First-principles data

Compound  Symmetry  System  Functional  Remark  Result
BaAgAlH6  F-43m  (110) surface, 5.4 Å film  DFT-PBEsol  -  film thickness (nucleus to nucleus) 5.064 Å; closest atom–atom distance 1.657 Å
VMn2Al5 intermetallic  I4/mmm, tetragonal  Cd replacing Mn (Cd_Mn), 1 of 8 replaced  DFT-r2SCAN  doubtful  density of states N(E) averaged over approximately EF ± 0.4 eV 0.439 states/eV per atom; spin polarization around the Fermi energy -22.98 %; M_tot per cell 15.38 μ_B; maximum site-projected spin moment 2.994 μ_B